{"formula": "oxidation of the Ge-Ge bond in the Ge(SiH₃)₂(OH)-GeH₃ cluster (a model for SiGe) by CH3C(O)OOH in aqueous medium", "case": "oxidation by a one-step mechanism, 1 mol dm⁻³ etchant, 3 explicit water molecules added", "xc": "ωB97M-V/SMD//B3LYP-D4", "remark": "this method missed its lab check", "electronic energy of the transition state relative to the separated reactants (2 Ge-O bonds form, Ge-Ge breaks, O-O breaks and H transfer) [kJ/mol]": 63.6}